## gas-phase reaction Ti(NMe2)3(OEt) → Ti(NMe2)3 + OEt
a collision-limit estimate on ωB97M(2)//PBE0-D3(BJ) results
remark: not checked against measurements
upper limit of log10 k∞ (k∞ in s⁻¹) at 200 °C: -30.0
upper limit of log10 k∞ (k∞ in s⁻¹) at 300 °C: -21.3
upper limit of log10 k∞ (k∞ in s⁻¹) at 400 °C: -15.2

## gas-phase reaction Ti(OMe)4(py) → Ti(OMe)4 + pyridine, py: pyridine
a collision-limit estimate on ωB97M-V//PBE0-D3(BJ) results
remark: not checked against measurements; at the collision or kT/h limit
upper limit of log10 k∞ (k∞ in s⁻¹) at 200 °C: 13.0

## gas-phase reaction Ag(dmamp) → Ag + dmamp, dmamp: 1-dimethylamino-2-methyl-2-propoxo
a collision-limit estimate on ωB97M(2)//PBE0-D3(BJ) results
remark: not checked against measurements
upper limit of log10 k∞ (k∞ in s⁻¹) at 200 °C: -7.9
upper limit of log10 k∞ (k∞ in s⁻¹) at 300 °C: -3.6
upper limit of log10 k∞ (k∞ in s⁻¹) at 400 °C: -0.5

## gas-phase reaction ReCp(CO)2(N2) → ReCp(CO)(N2) + CO
a collision-limit estimate on CCSD(T)//PBE0-D3(BJ) results
remark: not checked against measurements; a ground state's spin is unsure
upper limit of log10 k∞ (k∞ in s⁻¹) at 200 °C: -11.4
upper limit of log10 k∞ (k∞ in s⁻¹) at 300 °C: -6.2
upper limit of log10 k∞ (k∞ in s⁻¹) at 400 °C: -2.5

## gas-phase reaction SiH3(OiPr) → SiH2(OiPr) + H
a collision-limit estimate on r2SCAN-D4//PBE0-D3(BJ) results
remark: not checked against measurements
upper limit of log10 k∞ (k∞ in s⁻¹) at 200 °C: -23.6
upper limit of log10 k∞ (k∞ in s⁻¹) at 300 °C: -16.5
upper limit of log10 k∞ (k∞ in s⁻¹) at 400 °C: -11.6

## gas-phase reaction Ti(NHtBu)(NMe2)3 → Ti(NMe2)3 + NHtBu
a collision-limit estimate on ωB97M(2)//PBE0-D3(BJ) results
remark: not checked against measurements
upper limit of log10 k∞ (k∞ in s⁻¹) at 200 °C: -20.6
upper limit of log10 k∞ (k∞ in s⁻¹) at 300 °C: -13.5
upper limit of log10 k∞ (k∞ in s⁻¹) at 400 °C: -8.5

## gas-phase reaction IrCp(CO)(NCMe) → IrCp(CO) + MeCN, NCMe: acetonitrile
a collision-limit estimate on ωB97M-V//PBE0-D3(BJ) results
remark: not checked against measurements; a ground state's spin is unsure
upper limit of log10 k∞ (k∞ in s⁻¹) at 200 °C: 1.9
upper limit of log10 k∞ (k∞ in s⁻¹) at 300 °C: 4.7
upper limit of log10 k∞ (k∞ in s⁻¹) at 400 °C: 6.7

## gas-phase reaction P(SiMe3)Cl2 → PCl2 + SiMe3
a collision-limit estimate on PBE0-D3(BJ) results
remark: not checked against measurements
upper limit of log10 k∞ (k∞ in s⁻¹) at 200 °C: -10.9
upper limit of log10 k∞ (k∞ in s⁻¹) at 300 °C: -5.7
upper limit of log10 k∞ (k∞ in s⁻¹) at 400 °C: -2.0